GaAl4P5 [I-4], +1% biaxial strain in the (110) plane by r2SCAN → calculated bandgap 1.8 eV
Rh3Ir [I4/mmm] by HISS → calculated bandgap 0.0 eV
Ge4SnSSe4 [R3m] by PBEsol → a 3.941 Å, unit cell dimension c 49.63 Å, crystal density 5.650 g cm⁻³, mean nearest-neighbour distance 2.688 Å
GaIn2ScN4 [C2/m], biaxial ε∥ = +1.5%, (010) plane by PBEsol (remark: without LO-TO splitting) → ω_max(Γ) 581 cm-1
ZrTi3B2S2 [P3m1] by r2SCAN → crystal density 4.717 g cm⁻³, mean nearest-neighbour distance 2.341 Å, a 3.349 Å, unit cell dimension c 11.62 Å, mean distance between the boron site and the 6 closest atoms 2.288 Å
CdMgLi2As2 [P-4m2] by r2SCAN → volume 20 Å3/atom
AlAuZr [P63/mmc], +3% strain along the [11-20] axis, no transverse cell relaxation by PET-OMAD-S (machine-learned potential) → strain energy 10.99 meV atom⁻¹, stress along the uniaxial loading direction (positive for tension) 6.365 GPa
CuS [P63mc] by LDA → electronic density of states near the Fermi level (within about 0.4 eV) 0.724 states/eV per atom
Mo6B3C [Amm2], biaxial ε∥ = -1.5%, (001) plane by PBEsol → lowest Γ-point phonon frequency excluding acoustic modes (imaginary reported as negative) 132.9 cm-1
Li2K2SeTe [P4mm] by HSE06 → volume 27 Å3/atom
RhMgN [P4/mmm] by HSEsol → electronic density of states near the Fermi level (within about 0.4 eV) 0.385 states/eV per atom, max. Γ phonon freq. (computed cell) 816.7 cm-1
Ga7As6P [I-4m2] by PET-MAD-S 1.6+D3(BJ) (machine-learned potential) → bulk modulus B 67 GPa